Computed values

formula  symmetry  functional  result
Cu8O7  I-4m2, no. 119  r²SCAN+U  NN Cu–O separation 1.87 Å
Na2AgCeBr8  P-1, no. 2  r²SCAN+rVV10  Vzz(Na) 0.47 ×10²¹ V/m²; asymmetry parameter of the electric field gradient at Na 0.45; modulus of the sodium nuclear quadrupole coupling e²Qq/h 1.19 MHz; highest ν_NQR(Na) 0.616 MHz; Vzz(Ag) 3.34 ×10²¹ V/m²; asymmetry parameter of the electric field gradient at Ag 0.70
Co4Ir  Imma  r2SCAN meta-GGA  electronic density of states at the Fermi level N(EF) 0.67 per eV per atom
Ag2HgF4  Imma, no. 74  r²SCAN + spin-orbit coupling  spin splitting of the valence band 0.00 meV; valence-band spin-splitting constant 0.00 eV Å; conduction band spin-splitting energy 0.00 meV; conduction-band spin-splitting coefficient α 0.00 eV Å